We ran DFT-r2SCAN on ordered LaPdAl₀.₅In₀.₅Ga₂ in Pmm2 and found that its density of states within about 0.2 eV of the Fermi level is 0.434 states/eV per atom, its shear modulus (Hill average) is 40.16 GPa, its Young's modulus (Hill average) is 104.5 GPa, its Poisson's ratio (Hill average) is 0.301, its longitudinal speed of sound in a polycrystal is 4.401 km/s and its transverse speed of sound in a polycrystal is 2.350 km/s.